Calculated properties

Task: estimate the r²SCAN+rVV10 result for a surface Ga atom (bonded to 4 O, and to O of the adsorbate; 1.9 Å below the adsorbate-free surface's top heavy atom) beside the adsorbed product of the step OH* + MeOH → OMe* + H2O on hydroxylated β-Ga2O3(010) at a terminal OH coverage of 5.8 nm⁻² and a bridging OH coverage of 5.8 nm⁻² (surface coverage 0.73 nm⁻²) (remark: the product may have lower forms).
Answer: shortest bond length Ga-O 1.88 Å, longest bond length Ga-O 2.06 Å and bond length Ga-O (to the adsorbate) 1.86 Å